{"formula": "gallium phosphide (GaP)", "sg": "R-3m, rhombohedral", "case": "neutral antisite Ga on the P sublattice (Ga_{P}), 28-atom simulation cell, Ga-rich chemical potentials", "xc": "MACE-MPA-0 (machine-learned potential)", "E_form [eV]": 0.50}
{"formula": "Si4GeSn3", "sg": "P2", "case": "neutral Si vacancy (site 2 of 3), 32-atom cell, from the pure elements", "xc": "r2SCAN", "E_form [eV]": 1.84}
{"formula": "ZrSeTe", "sg": "P3m1, trigonal", "case": "neutral vacancy on the Te sublattice (V_{Te}), pure-element reservoirs, 27-atom supercell", "xc": "PBE+D3(BJ)", "E_form [eV]": 2.58}
{"formula": "LaIrSi3", "sg": "I4mm, tetragonal", "case": "neutral vacancy on the Si sublattice (V_{Si}) (4-fold site), pure-element reservoirs, 25-atom supercell", "xc": "BLYP", "remark": "doubtful: it includes the strain energy of another functional's geometry", "E_form [eV]": 1.11}
{"formula": "Al6PAs5", "sg": "Cm, monoclinic", "case": "neutral vacancy on the As sublattice (V_{As}) (site 1 of 5), pure-element reservoirs, 24-atom supercell", "xc": "LDA", "E_form [eV]": 3.82}
{"formula": "ordered AlP0.5As0.5", "sg": "Cm, monoclinic", "case": "neutral P self-interstitial (P_{i}), pure-element reservoirs, 36-atom supercell", "xc": "PBE", "remark": "doubtful", "E_form [eV]": 3.25}
{"formula": "Hf3Nb2CN4", "sg": "R-3m, rhombohedral", "case": "neutral vacancy on the Nb sublattice (V_{Nb}), pure-element reservoirs, 40-atom supercell", "xc": "PBEsol", "E_form [eV]": 2.64}
{"formula": "Si3CGe2", "sg": "I-4m2, tetragonal", "case": "neutral vacancy on the Ge sublattice (V_{Ge}), pure-element reservoirs, 30-atom supercell", "xc": "PBEsol", "remark": "doubtful: it includes the strain energy of another functional's geometry", "E_form [eV]": -0.28}
{"formula": "potassium magnesium hydride (KMgH3)", "sg": "Pm-3m, cubic", "case": "neutral vacancy on the Mg sublattice (V_{Mg}), pure-element reservoirs, 40-atom supercell", "xc": "r2SCAN", "remark": "doubtful: it includes the strain energy of another functional's geometry", "E_form [eV]": 6.15}
{"formula": "GeCr2SiTe6", "sg": "R3, rhombohedral", "case": "neutral vacancy on the Cr sublattice (V_{Cr}) (site 1 of 2), pure-element reservoirs, 30-atom supercell", "xc": "rVV10", "E_form [eV]": 1.80}
{"formula": "YGaSc4N6", "sg": "P2/m, monoclinic", "case": "neutral antisite Y on the Sc sublattice (Y_{Sc}) (site 1 of 2), pure-element reservoirs, 24-atom supercell", "xc": "LDA", "remark": "doubtful: it includes the strain energy of another functional's geometry", "E_form [eV]": 0.31}
{"formula": "TaNbC2", "sg": "P-6m2", "case": "neutral C vacancy (next to 2 Nb and 3 Ta), 32-atom cell, from the pure elements", "xc": "PBEsol", "remark": "doubtful", "E_form [eV]": 1.69}